DFT results

Ba2SnTe3 in C2/c | r2SCAN+rVV10 | B/G 2.05 | longitudinal sound velocity vL 3.12 km s⁻¹ | transverse speed of sound 1.70 km s⁻¹ | average sound speed v_avg 1.89 km s⁻¹ | θD 164 K | κph,min 0.31 W/mK
MnRu₂Ir₅ in I4/mmm | r2SCAN | number of 3d electrons per manganese atom in filled states 5.6 | DOS-weighted average of E − EF over occupied Mn 3d states -2.99 eV | number of 4d electrons per ruthenium atom in filled states 7.1 | DOS-weighted average of E − EF over occupied Ru 4d states -3.39 eV | number of 5d electrons per iridium atom in filled states 7.9 | DOS-weighted average of E − EF over occupied Ir 5d states -3.69 eV